Calculated properties

LDA on rescaled PBEsol geometries predicts that the [1̄21̄0] step (for a miscut toward (0001)) on the (101̄1) surface of hexagonal elemental ruthenium (#194) (unreconstructed, terrace ending in a close pair of planes, one layer high, from the vicinal (30-34) surface with terraces 15.6 Å wide, lowest-energy edge termination in PBEsol, whose least coordinated atom is Ru with 7 neighbours) (remark: the same calculation in r2SCAN+rVV10 missed its lab check; depends on the convention for the terraces' area, here their perpendicular projection) has a step formation energy E_step per unit cell along the step of 420 meV and an E_step per unit length of 156.9 meV/Å.